[r2SCAN+rVV10 shifted to the HSE06 gap] TlMgNpBr6 (P-31c): refractive index at long wavelengths = 1.82, electronic permittivity = 3.32, refractive index at 589 nm = 1.86, birefringence at long wavelengths = 0.034, birefringence at 589 nm = 0.038, Abbe number = 33